Simulation summary

Formula	Space group	System	Theory	EA [eV]
RbGaPH(11-20) slab	P3m1, No. 156	film thickness 5.9 Å	DFT-HSE06	1.86